According to r²SCAN, TiNi2Cd3 (space group Fd-3m) has a formation energy per atom of -0.21 eV atom⁻¹. At the r²SCAN level, Co8Ge7B (space group Pm) shows a formation energy per atom of 0.00 eV atom⁻¹. According to r2SCAN+rVV10, BiB2Se4 (space group P4/nnc) has a formation energy per atom of -0.25 eV atom⁻¹. At the rev-vdW-DF2 level, Cs2GeAs2 (space group Ibam) shows a formation energy per atom of -0.47 eV atom⁻¹. At the r²SCAN level, Ga2Ge2O7 (space group P-1) shows a formation energy per atom of -1.91 eV atom⁻¹. At the r2SCAN+rVV10 level, Y2CClF (space group R3m) shows a formation energy per atom of -2.27 eV atom⁻¹. At the r2SCAN+rVV10 level, SrBaSi2N4 (space group Cmc2_1) shows a formation energy per atom of -1.44 eV atom⁻¹. At the r2SCAN+rVV10 level, PtBaRa (space group R3m) shows a formation energy per atom of -0.63 eV atom⁻¹. According to r2SCAN+rVV10, NaSrSiTe (space group P-4) has a formation energy per atom of -0.92 eV atom⁻¹. At the r2SCAN+rVV10 level, Ca2Rb3Cl7 (space group I4/mmm) shows a formation energy per atom of -2.57 eV atom⁻¹. At the r²SCAN level, Ti3Hf3N5 (space group C2/m) shows a formation energy per atom of -1.76 eV atom⁻¹. At the r2SCAN+rVV10 level, CuCdOHCl2 (space group P-3m1) shows a formation energy per atom of -1.00 eV atom⁻¹.